Computed values

At the r2SCAN+rVV10 level, the band of the bend of OH bonded to Hf and Si (2 modes per cell) at the reacting site after the step O-H* + HfCl4 → O-HfCl3* + HCl on Si(111), with one OH on each top Si atom (1.2 nm² cell) (remark: an idealized termination; the product may have lower forms) shows an intensity-weighted ⟨ν̃_harm⟩ of 1045 cm⁻¹ and a harmonic wavenumber with deuterium substituted for hydrogen of 782 cm⁻¹. According to r2SCAN+rVV10, the band of the twist of CH2 bonded to C and Ru (mixed with the rock of CH2 bonded to C and Ru; 2 modes per cell) at the reacting site after the step O-H* + Ru(EtCp)(dmpd) → O-Ru(dmpd)* + EtCpH (dmpd = 2,4-dimethylpentadienyl) on α-cristobalite SiO₂(101) surface with 4.9 single silanol groups per nm² (1.6 nm² surface cell) (remark: such values missed their lab check in r2SCAN+rVV10; the product may have lower forms) has an intensity-weighted ⟨ν̃_harm⟩ of 851 cm⁻¹ and a harmonic wavenumber with deuterium substituted for hydrogen of 626 cm⁻¹. At the rev-vdW-DF2 level, the band of the umbrella of CH3 bonded to C (mixed with the antisymmetric deformation of CH3 bonded to C; the higher in wavenumber of 2 such; one mode per cell) at the reacting site after the step ZnEt2 → ZnEt* + Et* on bare Mo(110) surface (1.1 nm² surface cell) (remark: such values missed their lab check in r2SCAN+rVV10; the product may have lower forms) shows a harmonic wavenumber of 1528 cm⁻¹. According to GGA-PBEsol, the band of the rock of CH3 bonded to Si (mixed with the rock of CH3 bonded to Ru and Si; the higher in wavenumber of 2 such; one mode per cell) at the reacting site before the step SiMe3* → SiMe2* + Me* (earlier: SiMe3(NMe2) dissociates at its bond to NMe2) on bare Ru(0001) (1.0 nm² cell) (remark: such values missed their lab check in r2SCAN+rVV10) has a harmonic wavenumber of 782 cm⁻¹. According to GGA-PBEsol, the band of the wag of CH2 bonded to C and Si (mixed with the rock of CH3 bonded to C; one mode per cell) at the reacting site after the step O-H* + Si(nPr)Cl3 → O-Si(nPr)Cl2* + HCl on hydroxyl-terminated monoclinic HfO₂(-111) with 2.3 terminal and 2.3 bridged OH per nm² (1.3 nm² surface cell) (remark: such values missed their lab check in r2SCAN+rVV10; the product may have lower forms) has a harmonic wavenumber of 1157 cm⁻¹. According to r²SCAN, hafnium substituting for lanthanum paired with silicon substituting for lanthanum (Hf_La–Si_La) in hexagonal La₂O₃ (charge +2, at a 4-fold site of O, C1 but nearly Cs symmetry, further mode above the host's phonon bands: the only one, largest on an O with 1 Hf, 3 La and 4 O as neighbours) has a harmonic wavenumber of 598 cm⁻¹. At the r2SCAN+rVV10 level, the band of the bend of NH bonded to three Al (the 3rd highest in wavenumber of 3 such; 2 modes per cell) at the reacting site after the step N-H* + N-Hf(NH2)3* → (N)2Hf(NH2)2* + NH3 (earlier: HfCl4 binds at N-H and loses Cl as HCl, then NH3 replaces the grafted group's Cl with NH2, releasing HCl (three times)) on NH₂/H-terminated AlN(10-10) (one NH₂ on each surface Al, one H on each surface N) (0.9 nm² surface cell) (remark: the product may have lower forms) shows an intensity-weighted ⟨ν̃_harm⟩ of 928 cm⁻¹. At the GGA-PBEsol level, P on Ge's site next to Sn on Ge's site in diamond-cubic Ge [Fd-3m] (at the measured lattice, charge +1, C3v symmetry, local vibrational mode: the highest of 2, 2-fold degenerate) shows a vibrational wavenumber in the harmonic approximation using a cell with 64 sites and a single k point of 333 cm⁻¹. At the r2SCAN+rVV10 level, the band of the rock of CH3 bonded to Si (the 3rd highest in wavenumber of 3 such; one mode per cell) at the reacting site after the step SiHMe3 → SiMe3* + H* on bare Ir(111) surface (1.0 nm² surface cell) (remark: such values missed their lab check in r2SCAN+rVV10; the product may have lower forms) shows a harmonic wavenumber of 661 cm⁻¹ and a harmonic wavenumber with deuterium substituted for hydrogen of 497 cm⁻¹. At the HSE06 at r2SCAN's lattice level, silicon substituting for hafnium paired with silicon substituting for hafnium (Si_Hf–Si_Hf) in ordered Hf₀.₅Zr₀.₅O₂ [#7] (polar orthorhombic phase, Hf and Zr in alternate (001) planes, charge 0, C1 symmetry, local vibrational mode: the 3rd highest of 3 found about its light atoms, mostly of atoms other than the defect's Si and Si) (remark: its lab check passed, but had no case like this; may lie within the host's longitudinal optical band) shows a vibrational wavenumber in the harmonic approximation using a cell with 96 sites and a single k point of 808 cm⁻¹. According to GGA-PBEsol, the band of the bend of NH bonded to two Si (the highest in wavenumber of 3 such; one mode per cell) at the reacting site before the step N-HfCl3* + NH3 → N-HfCl2(NH2)* + HCl (earlier: HfCl4 binds at N-H and loses Cl as HCl) on β-Si₃N₄(0001) covered with NH₂ (6.0 nm⁻²) and NH (6.0 nm⁻²) (1.5 nm² surface cell) (remark: such values missed their lab check in r2SCAN+rVV10) has a harmonic wavenumber of 1187 cm⁻¹. At the HSE06 at r2SCAN's lattice level, silver substituting for cadmium paired with phosphorus substituting for tellurium (Ag_Cd–P_Te) in cadmium telluride (CdTe) (charge +2, Cs symmetry, local vibrational mode: the 2nd highest of 4) (remark: the structure may be metastable in r2SCAN) shows a vibrational wavenumber in the harmonic approximation using a cell with 64 sites and a single k point of 287 cm⁻¹. At the HSE06 at r2SCAN's lattice level, N on As's site next to Te on As's site in zinc-blende GaAs [F-43m] (charge +1, Cs symmetry, local vibrational mode: the 3rd highest of 3) shows a vibrational wavenumber in the harmonic approximation using a cell with 64 sites and a single k point of 443 cm⁻¹. At the r²SCAN level, calcium substituting for gallium paired with a fluorine interstitial (Ca_Ga–Fᵢ) in gallium nitride (GaN) (charge -1, C1 symmetry, local vibrational mode: the 8th highest of 9, in a phonon gap) (remark: its lab check passed, but had no case like this) shows a harmonic wavenumber of 392 cm⁻¹. According to r²SCAN, silicon substituting for germanium (Si_Ge) in alpha-quartz GeO₂ (charge 0, C2 symmetry, local vibrational mode: the 3rd highest of 10) (remark: its lab check passed, but had no case like this; may lie within the host's longitudinal optical band) has a harmonic wavenumber of 1018 cm⁻¹ and a harmonic wavenumber for ²⁸Si → ³⁰Si isotopic substitution at the Si atom of the defect of 1011 cm⁻¹. According to PBEsol at r2SCAN's lattice, carbon substituting for arsenic paired with a hydrogen interstitial (C_As–Hᵢ) in zinc-blende BAs (charge 0, C3v symmetry, local vibrational mode: the 2nd highest of 9, shared by the defect's H and C, 2-fold degenerate) has a vibrational wavenumber in the harmonic approximation using a cell with 64 sites and a single k point of 765 cm⁻¹. At the GGA-PBEsol level, the band of the Si-O stretch of O bonded to two Al and Si (mixed with the bend of OH bonded to two Al; skeletal bend at Si bonded to three C and O; one mode per cell) at the reacting site before the step O-SiMe3* + AlMe3 → O-AlMe2* + SiMe4 (earlier: SiMe3(NMe2) binds at O-H and loses NMe2 as HNMe2) on surface-hydroxylated α-Al₂O₃(0001) with bridge-bonded OH at an areal density of 15.3 nm⁻² (1.4 nm² surface cell) (remark: such values missed their lab check in r2SCAN+rVV10) shows a harmonic wavenumber of 903 cm⁻¹. According to RPBE at r2SCAN's lattice, phosphorus substituting for silicon paired with a carbon monovacancy (P_Si–V_C) in 4H-SiC [#186] (4H polytype, charge +2, C3v symmetry, local vibrational mode: the only one, mostly of atoms other than the defect's P, in a phonon gap) (remark: its lab check passed, but had no case like this) has a harmonic wavenumber of 711 cm⁻¹. At the r2SCAN+rVV10 level, the band of the O-H stretch of OH bonded to Ga (one mode per cell) at the reacting site before the step O-H* + TiCl4 → O-TiCl3* + HCl on a-InGaZnO₄ terminated by OH at an areal density of 6.9 nm⁻² (1.2 nm² surface cell) (remark: such values missed their lab check in r2SCAN+rVV10; one small patch, and a learned potential made the glass) shows a harmonic wavenumber of 3814 cm⁻¹, an anharmonic frequency (Morse estimate) of 3628 cm⁻¹ and a harmonic wavenumber with deuterium substituted for hydrogen of 2776 cm⁻¹. According to r2SCAN+rVV10, the band of the in-plane vibration of H bonded to three Rh (the higher in wavenumber of 2 such; one mode per cell) at the reacting site before the step NMe2* + H* → HNMe2 (earlier: HNMe2 dissociates at a bond to H) on bare Rh(111) surface (1.0 nm² surface cell) (remark: such values missed their lab check in r2SCAN+rVV10) has a harmonic wavenumber of 848 cm⁻¹ and a harmonic wavenumber with deuterium substituted for hydrogen of 600 cm⁻¹. At the r2SCAN+rVV10 level, a gain peak (mostly the rock of CH3 bonded to N; the highest in wavenumber of 3 such) in the infrared difference spectrum (after less before, reacting groups only, field normal to the surface, 20 cm-1 line width) of the step C-H* + Hf(NMe2)4 → C-Hf(NMe2)3* + HNMe2 on diamond (111) slab with every top-layer C capped by a single H (0.9 nm² surface cell) (remark: the product may have lower forms) shows a harmonic wavenumber of 1274 cm⁻¹. At the r²SCAN level, lithium substituting for indium (Li_In) in indium phosphide (InP) (charge -2, Td symmetry, local vibrational mode: the 3rd highest of 3, 3-fold degenerate, in a phonon gap) (remark: its lab check passed, but had no case like this) shows a harmonic wavenumber of 228 cm⁻¹, a vibrational wavenumber in the harmonic approximation using a cell with 64 sites and a single k point of 231 cm⁻¹ and a vibrational frequency in the harmonic approximation with lithium-6 rather than lithium-7 in the defect centre of 230 cm⁻¹. At the r2SCAN+rVV10 level, a gain peak (mostly the O-H stretch of hydrogen-bonded OH bonded to three Ti; the higher in wavenumber of 2 such) in the infrared difference spectrum (after less before, reacting groups only, field normal to the surface, 20 cm-1 line width) of the step O-H* + MoO2Cl2 → O-MoO2Cl* + HCl on TiN(111), with a full layer of O in the places of the next N, and H on one O in three (0.9 nm² cell) (remark: such values missed their lab check in r2SCAN+rVV10; an idealized termination; the product may have lower forms) shows a harmonic wavenumber of 3486 cm⁻¹.